tetragonal GeO<sub>2</sub>, V<sub>O</sub>–S<sub>O</sub>, at the energy minimum of the migration path by r²SCAN (remark: a rival form or path lies close; not checked against measurements) → relaxation volume of the defect with charge +2, electron chemical potential at the VBM 15.0 Å3, relaxation volume ΔV<sub>rel</sub> of the +2 charge state, Fermi energy at the conduction band edge 31.5 Å3